{"formula": "Rh(CH2CHCH2)3 + O3 + H2 thermal ALD of Rh on an Rh(100) substrate, reactants dosed in the order listed", "case": "doses: 10 Pa for 2 s then 100 Pa for 10 s then 100 Pa for 10 s, with 5 s purges", "xc": "a mean-field microkinetic model on r²SCAN+rVV10//rev-vdW-DF2 (worse than guessing on published processes)", "remark": "this model missed its lab check; the precursor already loosens a ligand as it lands; the model has no sink for the precursor's carbon, so any that stays limits growth; saturation is unsure, as dense layers rebuild the surface", "lower limit of the ALD temperature window (scanned from 50 to 400 °C) [°C]": 50}